Simulation summary

r2SCAN on r2SCAN+rVV10 geometries predicts that a surface Si atom (bonded to O and 3 N, and to O of the adsorbate; 2.0 Å below the adsorbate-free surface's top heavy atom) beside intact adsorbed butanal on amorphous Si2N2O with 1.7 NH2, 3.4 OH and 3.4 NH per nm² (coverage 0.85 per nm²) (remark: one small patch, and a learned potential made the glass; the surface is metastable, as it has a lower form) has a ground-state Bader charge of Si of 3.13 e and a Q_Bader of Si (final state, incl. core-hole charge) of 3.07 e.

r2SCAN gives Se substituting for Si at the 90° Shockley partial in elemental silicon (Si) [Fd-3m] (Burgers vector 1/6⟨112⟩, line along ⟨110⟩, glide plane (111), core structure: glide set, with the single-period reconstruction, one defect per 15.4 Å of line) a distance between Se and its closest neighboring atom at the core, charge 0 of 2.42 angstrom, a Löwdin Q(Se), core site, charge state 0 of 0.03 e, a separation between the most favourable binding site and the centre of the dislocation core in charge state 0 of 1.5 angstrom and an excess Voronoi cell volume in the defect-free core at its preferred segregation site (charge state 0) of -1.2 %.

r2SCAN-D4//rev-vdW-DF2 gives the sublimation 1/2 In2(C5H10N)2(Me)4(s) → InC7H16N(g) (C5H10N has SMILES [NH-]C1CCCC1) (molecular crystal, space group P21, hypothetical packing copied from the Al analogue) (remark: the same calculation in rev-vdW-DF2 missed its lab check on differences between like compounds; the real compound may be bridged, and far less volatile) a static sublimation energy without vibrational contributions of 167.7 kJ mol⁻¹ and a ΔH_sub(298 K) of 161.2 kJ mol⁻¹.

PBEsol ΔSCF on r2SCAN+rVV10 geometries gives a Ti atom (in C6H18N3Ti; bonded to 3 N, and to As of the surface) of the adsorbed product of the step Ti(NMe2)4 → Ti(NMe2)3* + NMe2* on clean (110) surface of GaAs (surface coverage 0.74 nm⁻²) (remark: not checked against measurements; the product may have lower forms; less sure, as electrons probably drifted into a level that the hole pulls down; less sure for a transition metal in a compound) a core-level Ti 2p3/2 binding-energy shift (relative to Ti bonded to 4 N in gaseous Ti(NMe2)4) of 0.09 eV.

LAK ΔSCF on r2SCAN geometries gives an In atom (neighbours O at 2.13, 2.15, 2.17, 2.24, 2.31, 2.37 and 2.59 Å; nearest metal Ga at 3.00 Å) in a-InGaZnO (In:Ga:Zn = 1:2:1) (no defects, quench #5) (remark: not checked against measurements; a learned potential made the glass) a XPS chemical shift ΔEb of the In 3d level relative to its mean in the defect-free film of -0.11 eV.

r2SCAN on HSE06 geometries gives a silicon-for-aluminum substitution complexed with a titanium-for-aluminum substitution in aluminium nitride (AlN) (charge -1, spin 3/2, about C1 symmetry, nucleus: Al with 4 N at 1.82 to 1.91 Å, 3.32 Å from the atom with the most spin) an e²qQ/h of ²⁷Al of -5.91 MHz and a N↑ − N↓ in the atom's Voronoi cell of 0.014 electrons.

PBEsol ΔSCF on HSE06 geometries gives an O atom (bonded to 4 Hf at 2.10 to 2.24 Å; 3.1 Å from the defect's centre; 2.6 Å into the monoclinic HfO2 from the interface) at an O vacancy (charge +2; 0.8 Å into the monoclinic HfO2 from the interface) in a stack of (001)-oriented monoclinic HfO2 on amorphous SiO2 (remark: atoms' shifts narrowly missed their lab check; one small model of the interface) a ΔEB(O 1s) relative to the same atom in the defect-free system of 0.80 eV, an initial-state contribution to the O 1s core-level shift relative to the same atom without the defect of 0.77 eV and a contribution of final-state screening to the oxygen 1s XPS shift compared with the same atom without the defect of 0.03 eV.

r2SCAN predicts that polar orthorhombic (Pca21) ZrO2 with In on 6.25% of the cation sites and compensating vacancies on 1.56% of the O sites ((111) film at 0% biaxial strain, one quasi-random Zr30In2O63 cell, uniform polarization reversal with oxygen crossing the cation planes, through Pbcm) (remark: the same calculation in r2SCAN+rVV10 missed its lab check; real films switch at far lower fields) has an ideal coercive field from the steepest point of the switching energy profile, forward of 16.8 MV/cm and an intrinsic Ec from the steepest slope of the path (backward) of 15.6 MV/cm.